First-principles data

* substitutional Ti on the Mo site at the (112)[1$\bar{1}$0] symmetric tilt grain boundary of C11b MoSi$_{2}$, 2.44 solute atoms per nm²: DFT (r2SCAN) shortest Ti-Si distance 2.58 Å, Bader charge of the Ti solute 1.31 e, expansion normal to the boundary, relative to the clean one 0.05 Å
* titanium on the Co sublattice at the Σ11 (113)[1$\bar{1}$0] symmetric tilt grain boundary in fluorite CoSi$_{2}$, 2.13 solute atoms per nm²: DFT (r2SCAN) (remark: the solute changed the boundary's structure) shortest Ti-Si distance 2.52 Å, shortest Ti-Co distance 2.69 Å, Bader charge of the Ti solute 1.38 e, expansion normal to the boundary, relative to the clean one -0.12 Å